## a-SiCN:H with 21 at.% H (modeled as Si₄₆N₃₂C₂₆H₂₈), one Kr atom, bottleneck ring of one model cell (6 Si, 3 C, 3 N), center-to-nearest-atom distance 0.7 Å in the undisturbed glass, minimum contact distance 2.34 Å (Kr···H)
PBE0-D3(BJ) on r2SCAN+rVV10 geometries results
remark: not checked against measurements; the glass is a bond-switching model; bonds of the glass change; counted from a lower form of the glass
barrier to diffusion (highest point of the easiest path through the glass, relative to the lowest site): 5.20 eV

## clean (100) surface of TiN, reaction Mo(NMe2)4 → C8H23MoN4* + H* (by C-H scission, on the surface's metal atoms; Mo(NMe2)4 = tetrakis(dimethylamido)molybdenum) at a full inhibitor layer of aniline (bound by aniline → C6H6N* + ½ H2; 4.5 per nm²), less one molecule per cell,, 1.78 nm² of surface per supercell
rev-vdW-DF2//r2SCAN+rVV10 results
remark: not checked against measurements; from a constrained structure, not a true saddle
transition-state energy (relative to the separated reactants): 1.15 eV
activation barrier (from the adsorbed state): 1.83 eV
shift of the transition-state energy by the inhibitor (inhibited less uninhibited surface, each at its best site): 3.59 eV

## hydroxylated m-HfO₂(-111) slab with 2.3 singly coordinated and 2.3 bridge-bonded OH groups per nm² of surface, Hf atom (in C13H17Hf; bonded to 11 C, and to O of the surface) of the adsorbed product of the step O-H* + Hf(MeCp)2Me(OMe) → O-Hf(MeCp)2Me* + MeOH, θ = 0.76 nm⁻²
r2SCAN ΔSCF on r2SCAN+rVV10 geometries results
remark: not checked against measurements; the product may have lower forms; less sure for a transition metal in a compound
core-level Hf 4f7/2 binding-energy shift (relative to Hf bonded to O and 11 C in gaseous Hf(MeCp)2Me(OMe)): -0.25 eV
initial-state part of the Hf 4f7/2 shift (relative to Hf bonded to O and 11 C in gaseous Hf(MeCp)2Me(OMe)): 0.70 eV
final-state (screening) part of the Hf 4f7/2 shift (relative to Hf bonded to O and 11 C in gaseous Hf(MeCp)2Me(OMe)): -0.95 eV

## gas-phase reaction [Cu(OH)]2 → 2 Cu(OH)
ωB97M(2)//PBE0-D3(BJ) results
remark: not checked against measurements
dissociation enthalpy at 298 K: 212.0 kJ/mol